[PET-OMat-S (machine-learned potential)] InGa₅P₃As₃ (space group Cm, #8), biaxial ε_∥ = -0.75%, (001) plane: elastic strain energy = 0.997 meV atom⁻¹, average in-plane normal stress (+ tensile, − compressive) = -0.933 GPa
[DFT-PBEsol] Ti₃VO₈ (space group Cm, #8), +2% equibiaxial strain in (001), other strain components zero (remark: doubtful): elastic strain energy = 12.53 meV atom⁻¹
[PET-OMat-S (machine-learned potential)] MgNb₃ (space group Pm3̄n, #223), +2% equibiaxial strain in (001), other strain components zero: elastic strain energy = 11.37 meV atom⁻¹, average in-plane normal stress (+ tensile, − compressive) = 4.569 GPa
[DFT-PBEsol] TiTaGe₂ (space group Pmm2, #25), biaxial ε_∥ = +1%, (100) plane (remark: doubtful): elastic strain energy = 1.704 meV atom⁻¹
[DFT-PBE] AuCuSn₈ (space group C222, #21), +0.5% uniaxial strain parallel to [010] (remark: doubtful: the k-mesh, or the interpolation on it, may be too coarse): elastic strain energy = 0.104 meV atom⁻¹, uniaxial stress (tension positive) = 0.222 GPa
[rev-vdW-DF2] h-BN (space group P63/mmc), +2% uniaxial strain along [11-20], other dimensions held: elastic strain energy = 9.425 meV atom⁻¹, uniaxial stress (tension positive) = 16.61 GPa
[MACE-MPA-0 (machine-learned potential)] CoAg3 (space group P-6m2), -2% biaxial strain in the (0001) plane: elastic strain energy = 9.767 meV atom⁻¹, average in-plane normal stress (+ tensile, − compressive) = -5.091 GPa
[rev-vdW-DF2] GaBS2 (space group P-6m2), +2.4% biaxial strain in the (0001) plane, other dimensions held: elastic strain energy = 12.20 meV atom⁻¹, average in-plane normal stress (+ tensile, − compressive) = 4.592 GPa
[DFT-PBEsol] AlH₃ (space group R3̄c, #167), -2.25% equibiaxial strain in (101̄0), other strain components zero: elastic strain energy = 3.736 meV atom⁻¹, average in-plane normal stress (+ tensile, − compressive) = -3.099 GPa
[DFT-PBEsol] HfTi3O8 (space group C222), +3% biaxial strain in the (100) plane: elastic strain energy = 13.06 meV atom⁻¹, average in-plane normal stress (+ tensile, − compressive) = 5.991 GPa
[DFT (LDA)] InS (space group I4/mcm, #140), -1.5% uniaxial strain parallel to [110]: elastic strain energy = 0.687 meV atom⁻¹, uniaxial stress (tension positive) = -0.599 GPa
[DFT-PBE] NaLi₇O₄ (space group Cm, #8), +1% equibiaxial strain in (010), other strain components zero: elastic strain energy = 0.874 meV atom⁻¹, average in-plane normal stress (+ tensile, − compressive) = 1.447 GPa
[DFT (r2SCAN)] SnSi₃ (space group P4̄m2, #115), biaxial ε_∥ = +2%, (110) plane: elastic strain energy = 8.002 meV atom⁻¹, average in-plane normal stress (+ tensile, − compressive) = 2.684 GPa
[CHGNet 0.3.0+D3(BJ) (machine-learned potential)] Sc₃In₂AlN₆ (space group P3m1, #156), +1.5% equibiaxial strain in (0001), other strain components zero: elastic strain energy = 6.333 meV atom⁻¹, average in-plane normal stress (+ tensile, − compressive) = 5.570 GPa
[DFT-PBE] HfSnO₄ (space group Cmmm, #65), -0.5% uniaxial strain parallel to [010]: elastic strain energy = 0.432 meV atom⁻¹, uniaxial stress (tension positive) = -1.893 GPa
[SevenNet-0+D3(BJ) (machine-learned potential)] GeSi₃O₈ (space group C2/m, #12), +1% equibiaxial strain in (100), other strain components zero: elastic strain energy = 3.635 meV atom⁻¹, average in-plane normal stress (+ tensile, − compressive) = 6.893 GPa
[CHGNet 0.3.0 (machine-learned potential)] WRuIr2 (space group Pmm2), -1% uniaxial strain along [001]: elastic strain energy = 0.809 meV atom⁻¹, uniaxial stress (tension positive) = -1.562 GPa
[PET-MAD-S 1.6 (machine-learned potential)] Cu₂ZnSnSe₄ (space group I4̄2m, #121), biaxial ε_∥ = -0.8%, (001) plane: elastic strain energy = 0.642 meV atom⁻¹, average in-plane normal stress (+ tensile, − compressive) = -0.558 GPa
[DFT-PBEsol] Ga₅AlN₆ (space group P31m, #157), +4.5% equibiaxial strain in (0001), other strain components zero: elastic strain energy = 60.27 meV atom⁻¹, average in-plane normal stress (+ tensile, − compressive) = 17.45 GPa
[CHGNet 0.3.0 (machine-learned potential)] ScAlN₂ (space group C2/m, #12), biaxial ε_∥ = +2%, (001) plane: elastic strain energy = 8.169 meV atom⁻¹, average in-plane normal stress (+ tensile, − compressive) = 6.297 GPa
[DFT (r2SCAN)] La2TaNbO8 (space group C2), -2.25% biaxial strain in the (100) plane, other dimensions held: elastic strain energy = 14.53 meV atom⁻¹, average in-plane normal stress (+ tensile, − compressive) = -7.512 GPa
[DFT-PBEsol] HgZnS₂ (space group P6₃mc, #186), +2.4% uniaxial strain parallel to [112̄0]: elastic strain energy = 2.267 meV atom⁻¹, uniaxial stress (tension positive) = 1.372 GPa
[PET-OMAD-S+D3(BJ) (machine-learned potential)] GaAlN₂ (space group P3m1, #156), biaxial ε_∥ = +1%, (0001) plane: elastic strain energy = 2.870 meV atom⁻¹, average in-plane normal stress (+ tensile, − compressive) = 4.228 GPa
[MEAM (force field)] AlN (space group F4̄3m, #216), biaxial ε_∥ = +0.8%, (110) plane: elastic strain energy = 1.434 meV atom⁻¹, average in-plane normal stress (+ tensile, − compressive) = 2.778 GPa
[PET-OMAD-S+D3(BJ) (machine-learned potential)] SbSeI (space group Pnma, #62), biaxial ε_∥ = +2.4%, (100) plane: elastic strain energy = 4.517 meV atom⁻¹, average in-plane normal stress (+ tensile, − compressive) = 1.044 GPa
[GFN1-xTB (tight binding)] In₃Al₂As₅ (space group R3m, #160), biaxial ε_∥ = -1%, (0001) plane: elastic strain energy = 1.135 meV atom⁻¹, average in-plane normal stress (+ tensile, − compressive) = -0.783 GPa
[PET-MAD-S 1.6 (machine-learned potential)] Ba₂Zr₆BCl₁₇ (space group I4/m, #87), biaxial ε_∥ = -2.4%, (110) plane: elastic strain energy = 6.020 meV atom⁻¹, average in-plane normal stress (+ tensile, − compressive) = -1.566 GPa
[DFT-PBE] LiAgSe (space group P4/nmm, #129), biaxial ε_∥ = +2%, (001) plane: elastic strain energy = 3.155 meV atom⁻¹, average in-plane normal stress (+ tensile, − compressive) = 1.319 GPa
[DFT (r2SCAN)] Th₂Sn₃Bi₃ (space group R3̄m, #166), -1.5% uniaxial strain parallel to [0001]: elastic strain energy = 1.470 meV atom⁻¹, uniaxial stress (tension positive) = -1.176 GPa
[DFT-PBE] Na₂Bi₂S₃Se (space group Imm2, #44), -1.6% uniaxial strain parallel to [001]: elastic strain energy = 1.315 meV atom⁻¹, uniaxial stress (tension positive) = -1.009 GPa
[PET-OMat-S+D3(BJ) (machine-learned potential)] InGa3Te2Se2 (space group P3m1), -1% biaxial strain in the (0001) plane: elastic strain energy = 1.479 meV atom⁻¹, average in-plane normal stress (+ tensile, − compressive) = -0.872 GPa
[PET-MAD-S 1.6 (machine-learned potential)] In₃PSb₂ (space group I4̄m2, #119), +1.5% equibiaxial strain in (001), other strain components zero: elastic strain energy = 4.664 meV atom⁻¹, average in-plane normal stress (+ tensile, − compressive) = 1.527 GPa